First-principles data

Task: estimate the PET-MAD-S 1.6 (machine-learned potential) result for cubic PtCuSb in #216 (remark: without LO-TO splitting).
Answer: highest optical phonon frequency at Γ 168 cm^-1